Calculated properties

When orthorhombic ordered Si0.5Ge0.5 [No. 53] (-3% biaxial strain in the (001) plane, other dimensions held) is calculated with r²SCAN, the theoretical smallest valence-to-conduction band gap at the same k-point is 0.763 eV.

We ran HSE06@PBE on a free-standing 2D crystal of ordered GaSe0.75S0.25 and found that its theoretical smallest valence-to-conduction band gap at the same k-point is 2.975 eV.

We ran HSE06 on Hf2N2O [Cmc21] and found that its theoretical smallest valence-to-conduction band gap at the same k-point is 4.578 eV.

We ran PBEsol on monoclinic Rb2GeS3 [No. 12] (+4.5% biaxial strain in the (001) plane) and found that its theoretical smallest valence-to-conduction band gap at the same k-point is 2.309 eV.